crystal	symmetry	case	functional	remark	result
missing oxygen atom in amorphous In-Ga oxide with an In-to-Ga atomic ratio of 3:1	-	structure 5, 180 atoms per cell, EF = EC, μ = ½E(O2)	DD-PBE0	a learned potential made the glass; not checked against measurements	formation energy at the most stable site in charge state 0 2.29 eV
a-InGaZnO4 obtained at a quenching rate of 270 K ps⁻¹	-	without defects	r2SCAN	such values missed their lab check; a learned potential made the glass	mean size of the quadrupole coupling C_Q of ⁶⁷Zn (highest of 8 quenched samples) 26.3 MHz; scatter (1σ) of the mean size of the quadrupole coupling C_Q of ⁶⁷Zn (over 8 quenched samples) 2.3 MHz; mean size of the quadrupole coupling C_Q of ⁷¹Ga (mean over 8 quenched samples) 16.8 MHz; mean size of the quadrupole coupling C_Q of ⁷¹Ga (lowest of 8 quenched samples) 15.3 MHz; mean size of the quadrupole coupling C_Q of ⁷¹Ga (highest of 8 quenched samples) 19.1 MHz; scatter (1σ) of the mean size of the quadrupole coupling C_Q of ⁷¹Ga (over 8 quenched samples) 1.1 MHz
amorphous HfO2 with 6.7 OH per nm²	-	reaction Ru(tmm)(CO)3 → Ru(tmm)(CO)2* + CO (Ru(tmm)(CO)3 = tricarbonyl(trimethylenemethane)ruthenium) at a full inhibitor layer of bis(dimethylamino)dimethylsilane (bound by SiMe2(NMe2)2 + H* → SiC4H12N* + C2H7N; 1.7 per nm²), 1.19 nm² cell	ωB97M-V//r2SCAN+rVV10	not checked against measurements; one patch of a glass that a learned potential made	transition-state level, with the zero of energy at the separated reactants 1.06 eV; Ea from the adsorbed state 1.70 eV; shift of the transition-state energy by the inhibitor, inhibited less uninhibited surface, each at its best site 0.36 eV; ΔEr for forming the adsorbed products from the non-interacting reactants 0.92 eV; ΔE, separated reactants → separated products 1.16 eV
Ge(111):H	-	reaction Si3H8(g) + H* → Si2H5* + SiH4(g) (exchange with a surface group; the molecule's Si atom gives one of its own H atoms to the leaving group, and takes the surface's) at a surface Ge atom, lateral cell area of 1.25 nm²	ωB97M-V//r2SCAN+rVV10 with a CCSD(T) cluster correction	not checked against measurements	activation barrier from the adsorbed state 1.78 eV; ΔE‡ measured from the infinitely separated reactants 1.38 eV; reverse barrier from the adsorbed products 2.20 eV; overall barrier height, largest energy difference between any state and a later, higher one, counting desorption 1.78 eV
corundum (Al2O3)	-	C substituting for O complexed with N substituting for O, charge +2, spin 1/2, about C1 symmetry, nucleus: O with 1 C at 1.49 Å and 3 Al at 1.87 to 2.09 Å, 1.49 Å from the atom with the most spin	DD-PBE0 on HSE06 geometries	-	isotropic hyperfine parameter a for ¹⁷O -7.83 MHz; ¹⁷O anisotropic hfi parameter (A∥ − a)/2 -9.93 MHz; ¹⁷O quadrupolar coupling constant CQ -7.68 MHz; ∫(ρ↑ − ρ↓) dV over the atom's Voronoi cell 0.050 electrons
Si(100)-(2×1), with one Br on each dimer atom	-	etch step Br2(g) → Br (held as an anion, near the surface but with no covalent bond to it) + Br (on its neighbour Si and the site's own Si), with the surface's Si-Si (the named bond) parted (the first reaction of Br2 near the Si-Si back bond of (*Si)2SiBr2; once the site has reacted with 1 Br2), 1.18 nm² cell	HSE06-D3(BJ)//r2SCAN+rVV10	not checked against measurements; includes the strain of a crowded layer; one ligand starts as a bridge to another atom	adsorption energy of the unreacted molecule (negative = exothermic) -0.36 eV; reaction energy relative to the separated reactants 0.88 eV
HNMe2 adsorbed on bare GaN(10-10)	-	intact molecule, surface coverage 1.01 nm^-2	r2SCAN+rVV10	-	q_ads (Bader, net) 0.10 e; vacuum energy level shift on adsorption -1.04 eV
Ruddlesden-Popper phase Sr2TiO4 with 1 La-for-Sr and 1 Na-for-Sr substitutions per 4 formula units	-	most stable configuration found, cell and ions fully relaxed, Cm symmetry	r2SCAN+rVV10	not checked against measurements	avg. bond distance for Ti 1.936 angstrom; minimum bond length around Ti 1.854 angstrom; effective co-ordination number of titanium 5.7; Δr_max(Ti) from the ideal site 0.13 angstrom; Δr_max(O) from the ideal site 0.19 angstrom
2H-MoTe2	P63/mmc	Re on Mo's site	DD-RSH-CAM	-	nearest-neighbor Re-Te distance (charge state -1) 2.61 angstrom; off-centre displacement of the Re atom at charge -1 0.30 angstrom
thermal ALD of IrSi on Si-terminated IrSi(011) (axes b < a < c) from Ir(acac)(CO)2, then SiH4, then H2	-	doses: 10 Pa for 2 s then 100 Pa for 10 s then 100 Pa for 10 s, with 5 s purges, acac: acetylacetonate	a mean-field microkinetic model on rev-vdW-DF2 (worse than guessing on published processes)	this model missed its lab check; growth from the precursor alone may be false; the precursor already loosens a ligand as it lands; the model has no sink for the precursor's carbon, so any that stays limits growth; saturation is unsure, as dense layers rebuild the surface; no growth of IrSi, with solid SiO2 favoured; that may be false, as this functional puts deposition too far uphill	net growth per cycle of iridium at a deposition temperature of 100 °C 0.00 atoms/nm²; net growth per cycle of silicon at a deposition temperature of 100 °C 0.00 atoms/nm²; net growth per cycle of iridium at a deposition temperature of 200 °C 0.068 atoms/nm²; net growth per cycle of silicon at a deposition temperature of 200 °C 0.11 atoms/nm²
alpha-cristobalite SiO2 (101) (fluorine coverage: 4.9 atoms/nm²)	-	recoil ejection of F from the surface, single recoil event of 8.315 eV, outermost F knocked outward at 0° to the surface normal, 1 F-Si bond to the substrate, 1.63 nm² supercell at 0 K	r2SCAN molecular dynamics	-	potential energy gain after 6.14 fs 2.03 eV; potential energy gain after 13.64 fs 4.25 eV; potential energy gain after 23.45 fs 5.83 eV; potential energy gain after 33.95 fs 6.49 eV; potential energy gain after 49.29 fs 7.01 eV; potential energy gain after 66.99 fs 7.46 eV
NO adspecies on the Al termination of CuAl2(001) (theta phase)	-	-	r2SCAN+rVV10//rev-vdW-DF2	the same calculation in rev-vdW-DF2 missed its lab check; some starts fell apart, so it may be short-lived	E_ads (negative if bound) -3.43 eV; formation energy taking NH3(g), H2O(g) and H2(g) as reference states 1.03 eV
wet-chemical scission of the organosilicate low-k model compound Si(CH3)(OH)2–OSiH3 at its Si–O bond by HF combined with H3PO4 in aqueous medium	-	3 additional explicit water molecules, 1 M preassociated etchant, associative pathway	PBE0-D3(BJ)/SMD//B3LYP-D4	this method missed its lab check; in ωB97M-V/SMD it lies below a neighboring minimum, so is no barrier from that side	ΔG‡(TS2, H transfer) measured from the separated reactants at 25 °C 53.1 kJ mol⁻¹; G_rel of the 3rd TS (Si-O bond-breaking step, T = 25 °C, zero at isolated reactants) 58.6 kJ mol⁻¹
bare C54-phase TiSi2(001)	-	reaction Hf(NMe2)4 → Hf(NMe2)3* + NMe2* (Hf(NMe2)4 = tetrakis(dimethylamido)hafnium) at a full inhibitor layer of pyridine (bound by pyridine → C5H4N* + H*; 3.8 per nm²), less one molecule per cell,, surface cell area 1.57 nm², p = 10 Pa	transition-state theory on r2SCAN+rVV10	not checked against measurements; an unconfirmed saddle; the inhibitors move aside, over an unknown barrier; the product can fall back, so it assumes a further step that takes 1 s; the slab has a lower form; with estimated vibrations	common logarithm of the net per-site reaction rate in s⁻¹ at 150 °C, competition from other reactions ignored -31.5; common logarithm of the net per-site reaction rate in s⁻¹ at 250 °C, competition from other reactions ignored -27.1; common logarithm of the net per-site reaction rate in s⁻¹ at 350 °C, competition from other reactions ignored -25.5
a-Si2N2O	-	reaction Si-O + HBr → Si-Br + H-O of one molecule with one Si-O bond, lowest located in a site search for this bond type	r2SCAN+rVV10	this method missed its lab check on reaction energies; a learned potential made the glass; the attacked bond doesn't fully break	reaction energy relative to the gas-phase molecule and the pristine glass (negative = exothermic) -0.16 eV
Ru(0001), with a full layer of H in fcc hollows	-	C atom (in C7H20NSi, which has no bond to the surface; bonded to 3 H and C; one of 2 alike) of reacted SiMe3(NEt2) (turned into C7H20NSi (with H from the slab, with no bond to the surface)), coverage 0.99 per nm²	r2SCAN on r2SCAN+rVV10 geometries	other products may be lower; the hole is probably overscreened in this small cell; a charge-transfer final state, so the main line may lie higher	Bader charge of C with the core hole (hole charge included) -1.17 e; Bader electrons gained by the adsorbate upon core-hole creation (overestimates the charge transfer) 0.47
gas-phase reaction Al(CH3CH(CH3)O)(CH3)2 + Si(OCH3)(OSiH3)3 → Al(CH3CH(CH3)O)(CH3O)(CH3) + Si(CH3)(OSiH3)3	-	second reactant: a molecular model of a methoxy group; surface modeled: silica	transition-state theory with Eckart tunneling on ωB97M-V//ωB97X-D3(BJ)	not checked against measurements	log10(k∞/k_coll) at 100 °C -12.8; log10(k∞/k_coll) at 200 °C -12.2; log10(k∞/k_coll) at 300 °C -11.7; log10(k∞/k_coll) at 400 °C -11.3
clean Cu(111)	-	reaction acetone → C3H5O* + H* (by C-H scission), slab cell with a surface area of 0.88 nm²	r2SCAN+rVV10	not checked against measurements	ΔE, separated reactants → adsorbed products, annealed surface -0.61 eV
rock salt Al0.67Sc0.33N with Zn on 12.5% of the cation sites and compensating vacancies on 4.17% of the N sites	-	stress-free, one quasi-random Al26Sc16Zn6N46 cell	LDA	the same calculation in r2SCAN+rVV10 missed its lab check	energy relative to the wurtzite phase -4.7 meV per formula unit
wurtzite-type AlN with magnesium substituted on 12.5% and germanium on 12.5% of the cation sites	-	0 GPa, Al36Mg6Ge6N48 quasirandom supercell, single configuration	LDA	not checked against measurements	lattice parameter a 3.121 angstrom; unit-cell dimension along the c axis 4.997 angstrom
AlH2Cl adsorbate on the Al/Ni-terminated NiAl(110) facet	-	-	detailed balance with unit sticking on rev-vdW-DF2	this method missed its lab check on binding energies	log10 k_des (s⁻¹) at 200 °C -3.4; log10 k_des (s⁻¹) at 300 °C 0.1; log10 k_des (s⁻¹) at 400 °C 2.5
O-doped puckered SnS monolayer, O on the S sublattice, free-standing	-	-	r2SCAN+rVV10 + spin-orbit coupling	one charge is never the lowest in HSE06 (negative U); such values missed their lab check	(+/0) CTL above the VBM -0.53 eV; (+/0) CTL below the CBM 2.31 eV; charge-state transition energy E(+1/0) on the absolute vacuum scale -5.49 eV; (0/−) CTL above the VBM 2.04 eV; (0/−) CTL below the CBM -0.26 eV; charge-state transition energy E(0/-1) on the absolute vacuum scale -2.92 eV
wurtzite-type GaN with magnesium substituted on 37.5% and tungsten on 12.5% of the cation sites	-	0 GPa, Ga24Mg18W6N48 quasirandom supercell, single configuration	r2SCAN+rVV10	the same calculation in HSE06 missed its lab check	calculated VBM–CBM gap (counting any defect levels) 0.3 eV
AlBr2Cl adsorbed on Al-terminated Al3Ta(110)	-	-	detailed balance with unit sticking on optB88-vdW//rev-vdW-DF2	the same calculation in rev-vdW-DF2 missed its lab check on binding energies	log10 k_des (s⁻¹) at 200 °C -7.2; log10 k_des (s⁻¹) at 300 °C -3.0; log10 k_des (s⁻¹) at 400 °C -0.1
Hf0.5Zr0.5O2:Ba (6.25 cat%) in the monoclinic P21/c phase with compensating V_O on 3.12% of sites	-	Hf15Zr15Ba2O62 SQS supercell, one configuration, matched to the polar phase's (001) plane at -2% biaxial strain, own lowest-energy orientation	PBEsol	not checked against measurements	pseudocubic short-axis length 4.932 angstrom; pseudocubic lattice parameter bpc, with apc ≤ bpc ≤ cpc 5.180 angstrom; largest pseudocubic lattice parameter 5.372 angstrom
isolated slab with 5 metal-atom layers built from bulk ferroelectric Pca21 ZrO2 in the (111) orientation	-	polar axis along c, under +1.5% biaxial strain, clean surfaces	r2SCAN+rVV10	this method missed its lab check	relative change in interlayer spacing from the bulk value for cation layers 1 and 2 (layer 1 at the positive face of the polarisation) -1.8 %; relative change in interlayer spacing from the bulk value for cation layers 2 and 3 (layer 1 at the positive face of the polarisation) 0.4 %; relative change in interlayer spacing from the bulk value for cation layers 3 and 4 (layer 1 at the positive face of the polarisation) 0.0 %; relative change in interlayer spacing from the bulk value for cation layers 4 and 5 (layer 1 at the positive face of the polarisation) -0.6 %
Pt solute atom in the [001]-tilt Σ5 (310) symmetric grain boundary of bcc Mo	-	1 solute atom per 0.78 nm²	r2SCAN	only its sign was checked against measurements	Δ(2γ_int) per solute atom in the Rice-Wang model, solute at its most stable site on either fracture surface (negative = embrittling) -0.84 eV; change in ideal work of separation per area, solute in its most stable free-surface site on either side -0.17 J m-2
a-MgSiO3	-	reaction Si-O + HF → Si-F + H-O of one molecule with one Si-O bond, at one 1.59 Å bond of the attacked SiO4 unit, selected for low transition-state energy, the leaving O bound to 1 Si and 2 Mg at 90° and 135° from the bond	r2SCAN+rVV10	this method missed its lab check on reaction energies; a learned potential made the glass; other bonds change too; the search is unsure in glasses with a metal; the attacked bond doesn't fully break; counted from a lower form of the glass	reaction energy relative to the gas-phase molecule and the pristine glass (negative = exothermic) -0.45 eV
the gas-phase dissociative ionization e⁻ + TiCpF3 → TiCpF2 + F⁺ + 2 e⁻	-	-	PBE0-D3(BJ)//ωB97X-D3(BJ)	not checked against measurements	thermodynamic threshold (T = 0 K) 22.61 eV
W(CO)5⁻(g) → W(CO)4⁻(g) + CO(g)	-	-	ωB97M-V//ωB97X-D3(BJ)	not checked against measurements	ΔE of dissociation at 0 K 2.04 eV
clean (100) surface of TiN	-	reaction RuO4 → RuO4* (between the inhibitors) at a full inhibitor layer of benzotriazole (bound by benzotriazole → C6H4N3* + ½ H2; 5.0 per nm²), less one molecule per cell,, slab cell with a surface area of 1.78 nm²	r2SCAN+rVV10	not checked against measurements; the adsorbed precursor is ionized, so this holds only at about one per cell; the top may be a constrained point on the way into the layer	Ea from the adsorbed state 0.84 eV
amorphous In-Ga-Zn oxide (In:Ga:Zn = 3:2:1)	-	O atom (bonded to 3 In and 1 Zn at 1.89 to 2.44 Å), defect-free, quenched sample 2	HSE06 on r2SCAN geometries	such values missed their lab check; a learned potential made the glass	¹⁷O C_Q 4.02 MHz